{"formula": "CoNiAl2", "sg": "P21", "case": "(100) surface, 4.6 Å film", "xc": "r2SCAN", "density of states within about 0.2 eV of the Fermi level [states/eV per atom]": 0.754}